1. otherwise clean GaAs(111)A-2×2, reaction C2H5* → C2H5(g) (desorption of a radical) at a surface Ga atom, a neighbouring As bears nothing, 1.66 nm² cell: HSE06-D3(BJ)//r²SCAN+rVV10 (remark: not checked against measurements) desorption energy 1.26 eV